First-principles data

Ba2ZnSi3 (space group Fmmm) by vdW-DF-cx → D(E) averaged from about 0.4 eV below to about 0.4 eV above EF 0.424 states/eV per atom